First-principles data

Calculations on Mg2ZnTe3 in Cmc21 with DFT-HSE06 (remark: doubtful: it includes the strain energy of another functional's geometry) yield an energy of mixing ΔE<sub>mix</sub> (reference states: ZnTe and MgTe, both in space group P63mc) of 7.291 meV/atom.